DFT results

At the r2SCAN ΔSCF on HSE06 geometries level, a Si atom (bonded to 1 Cl at 2.06 Å and 3 Si at 2.32 to 2.41 Å; bonded to the added Cl; 0.8 Å into the Si from the interface) at a Si dangling bond (backed by three Si, a model of the Pb1 centre) with added Cl (charge 0; at the interface) in a stack of SiO2/Si(001) interface (remark: atoms' shifts narrowly missed their lab check; one small model of the interface; the frozen core made Si's shifts 12% too large in test molecules) shows a core-level Si 2p binding-energy shift (relative to the mean line inside the Si without the defect) of 0.91 eV.